formula & symmetry & system & method & cell volume per atom [Å^3/atom] \\
\hline
IrNiSi₂Ti₂ & P2₁/m, #11 & +0.75% uniaxial strain along [001] & DFT-r2SCAN & 13.8 \\
Mo₄SSe₇ & Cm, #8 & at 4 GPa & vdW-DF & 20.8 \\